ScPtAgO4 (Imma); r²SCAN; dE_g/dP 3.8 meV/GPa; calculated slope of Eg versus the natural logarithm of volume -0.54 eV; calculated volume deformation potential of the minimum direct band gap 0.97 eV; K 141 GPa
Rb3HClF (P21/m); r2SCAN+rVV10; unsigned quadrupole coupling constant (QCC) of Cl 0.543 MHz; highest Cl NQR frequency 0.273 MHz; zz component of the F electric-field-gradient tensor in its principal axis system -0.26 ×10²¹ V/m²; F quadrupolar asymmetry parameter ηQ 0.63
RuHfSc (Amm2); r²SCAN; heat of formation -0.5 eV atom⁻¹
Pd3RhZr4 (Pm); r²SCAN; elastic tensor component C44 57.5 GPa; elastic tensor component C55 25.5 GPa; elastic tensor component C66 57.4 GPa; elastic tensor component C15 0.2 GPa; elastic tensor component C25 2.0 GPa; elastic tensor component C35 1.1 GPa